revPBE gives CsTiICl2 (P4/mmm) (-2.25% uniaxial strain along [100], other dimensions held) a magnetization M of 0.40 μB/atom.
SevenNet-l3i5 (machine-learned potential) gives orthorhombic GeSi3O8 (Pmmm, orthorhombic) an atomic volume of 8.4 Å3/atom.
MACE-MPA-0 (machine-learned potential) predicts that tetragonal InLiCs2Br6 (P4/mmm, tetragonal) (remark: without LO-TO splitting) has a highest-frequency Γ mode without LO–TO splitting of 219 cm⁻¹.
PBE+D3(BJ) predicts that trigonal bismuth tribromide (BiBr3) (P-31m, trigonal) (remark: without LO-TO splitting) has a highest-frequency Γ mode without LO–TO splitting of 165 cm⁻¹.
GGA-PBE predicts that hexagonal Al2Pd2ZrHf (P-62m, hexagonal) (on the lattice of HfZrNi2Al2) has a mean density of states in a window of roughly ±0.4 eV centred on EF of 0.464 states/eV per atom.
DFT-LDA gives a freestanding sheet of Sb2SeTe2 (+0.75% biaxial strain in its plane) a calculated band gap Eg of 0.75 eV.
GGA-PBE predicts that tetragonal tungsten trisulphide (WS3) (P4/nmm, tetragonal) has a ΔHf of -0.09 eV atom⁻¹.
AM05 predicts that rhombohedral Na3AgO2 (R-3m, rhombohedral) (remark: without LO-TO splitting) has a highest-frequency Γ mode without LO–TO splitting of 496 cm⁻¹.
r2SCAN+D3(BJ) gives Cd2AsI (R3m) an atomic volume of 32.9 Å3/atom.
r2SCAN meta-GGA predicts that Ag2PdO2 (Immm) (at 4 GPa) (remark: without LO-TO splitting) has a highest-frequency Γ mode without LO–TO splitting of 483 cm⁻¹.
GGA-PBEsol gives orthorhombic Al2SeS (Pmn2_1, orthorhombic) (remark: doubtful) an atomic volume of 24.2 Å3/atom.
GGA-PBE gives cubic ZrHf3O8 (P-43m, cubic) a ΔHf of -3.47 eV atom⁻¹.
GGA-PBEsol predicts that orthorhombic AlGa2As2Sb (Imm2, orthorhombic) has a ΔHf of -0.24 eV atom⁻¹.
DFT-LDA gives trigonal TiSiC2 (P3m1, trigonal) (remark: doubtful) a me* of 0.67 m_0.
PET-MAD-S 1.6+D3(BJ) (machine-learned potential) predicts that Mg2Cl3Br (P3m1) has an atomic volume of 23.1 Å3/atom.
DFT-LDA predicts that RuNiGaAl (P4mm) (-3% biaxial strain in the (001) plane) has an atomic volume of 11.9 Å3/atom.